DFT results

Crystal & Space group & Case & Method & Result & lab value \\
\hline
Sr$_2$RhO$_4$ & I4/mmm, No. 139 & - & DFT-PBE & lattice constant a 3.926 Å; lattice constant c 12.75 Å; density 5.781 g/cm³; mean distance to the nearest neighbour 2.132 Å; shortest distance from Rh to its first shell of neighbours 1.963 Å; longest distance from Rh to its first shell of neighbours 2.068 Å & a = 3.85, c = 12.9 Å (K2NiF4 type, sample not phase-pure, X-ray diffraction) \\
V$_3$Co$_2$NiSi$_3$ & P3m1, No. 156 & under uniaxial strain of +0.8% in the [1$\bar{1}$00] direction & DFT-PBE & lattice constant a 3.847 Å; lattice constant c 9.620 Å; density 5.599 g/cm³; mean distance to the nearest neighbour 2.337 Å; shortest distance from Ni to its first shell of neighbours 2.339 Å; longest distance from Ni to its first shell of neighbours 2.574 Å & - \\
defect chalcopyrite ZnIn$_2$Te$_4$ & - & under biaxial strain of -1% in the (001) plane & DFT (LDA) & lattice constant a 5.979 Å; lattice constant c 12.30 Å; density 6.083 g/cm³; mean distance to the nearest neighbour 2.665 Å; shortest distance from Zn to its first shell of neighbours 2.617 Å; longest distance from Zn to its first shell of neighbours 2.617 Å & unstrained ZnIn2Te4 (defect chalcopyrite, I-4): a = 6.122, c = 12.24 Å (298 K), density = 5.83 g/cm³ \\
PtPd$_2$NiSi$_4$ & Pm, No. 6 & under uniaxial strain of +1% in the [010] direction & DFT-PBEsol & lattice constant a 5.438 Å; lattice constant b 3.508 Å; lattice constant c 5.876 Å; density 8.579 g/cm³; mean distance to the nearest neighbour 2.374 Å; shortest distance from Pt to its first shell of neighbours 2.356 Å & - \\
ZrWMo$_2$N$_4$ & P2/m, No. 10 & under uniaxial strain of +1.5% in the [010] direction & DFT-r2SCAN & lattice constant a 4.972 Å; lattice constant b 2.969 Å; lattice constant c 5.760 Å; density 10.22 g/cm³; mean distance to the nearest neighbour 2.186 Å; shortest distance from Mo to its first shell of neighbours 2.198 Å & - \\
Ba$_2$BiTaO$_6$ & R$\bar{3}$, No. 148 & under biaxial strain of +1.6% in the (0001) plane & DFT-PBEsol & lattice constant a 6.169 Å; lattice constant c 14.37 Å; density 7.999 g/cm³; mean distance to the nearest neighbour 2.180 Å; shortest distance from Bi to its first shell of neighbours 2.359 Å; longest distance from Bi to its first shell of neighbours 2.359 Å & - \\
Cr3Fe9O16 & Pmm2 & - & PBE+U & lattice constant a 6.262 Å; lattice constant b 6.273 Å; lattice constant c 8.126 Å & - \\
Ir$_2$PtCuAl$_8$ & C222, No. 21 & under uniaxial strain of +1.2% in the [001] direction & DFT-PBEsol & lattice constant a 5.219 Å; lattice constant b 8.409 Å; lattice constant c 8.542 Å; density 7.609 g/cm³; mean distance to the nearest neighbour 2.584 Å; shortest distance from Pt to its first shell of neighbours 2.586 Å & - \\
Cu$_2$CdHfO$_4$ & P$\bar{3}$m1, No. 164 & - & DFT-PBE & lattice constant a 3.429 Å; lattice constant c 11.36 Å; density 6.918 g/cm³; mean distance to the nearest neighbour 1.912 Å & - \\
beta-GaAlO3 & C2/m & +3% uniaxial strain along [010] & DFT-PBE & lattice constant a 12.08 Å; lattice constant b 3.117 Å; lattice constant c 5.771 Å; density 4.552 g/cm³; mean distance to the nearest neighbour 1.828 Å; shortest distance from Ga to its first shell of neighbours 1.975 Å & - \\
WMoS$_2$Te$_2$ & P3m1, No. 156 & under uniaxial strain of -0.8% in the [1$\bar{1}$00] direction & rev-vdW-DF2 & lattice constant a 3.330 Å; lattice constant c 13.30 Å; density 7.755 g/cm³; mean distance to the nearest neighbour 2.525 Å; shortest distance from Mo to its first shell of neighbours 2.427 Å; longest distance from Mo to its first shell of neighbours 2.718 Å & - \\
SiGe$_5$N$_8$ & Pm, No. 6 & - & DFT-PBE & lattice constant a 8.034 Å; lattice constant b 3.078 Å; lattice constant c 8.049 Å; density 4.843 g/cm³; mean distance to the nearest neighbour 1.819 Å; β of the conventional cell 119.9 ° & - \\
CoNi$_3$Si$_2$ & Pmc2$_1$, No. 26 & - & DFT-r2SCAN & lattice constant a 3.648 Å; lattice constant b 7.003 Å; lattice constant c 4.969 Å; density 7.618 g/cm³; mean distance to the nearest neighbour 2.285 Å; shortest distance from Co to its first shell of neighbours 2.303 Å & - \\
SnGe & I$\bar{4}$m2, No. 119 & - & DFT-PBEsol & lattice constant a 5.451 Å; lattice constant c 3.043 Å; density 7.029 g/cm³; mean distance to the nearest neighbour 2.830 Å & - \\
CdVF$_5$ & Cmcm, No. 63 & - & PBE+U & lattice constant a 3.966 Å; lattice constant b 10.59 Å; lattice constant c 10.13 Å & - \\
CuZn & R$\bar{3}$m, No. 166 & - & DFT (LDA) & lattice constant a 2.585 Å; lattice constant c 12.38 Å; density 8.963 g/cm³; mean distance to the nearest neighbour 2.547 Å & CuZn (zhanghengite, Pm-3m): density = 8.32 g/cm³ (calculated from X-ray cell) \\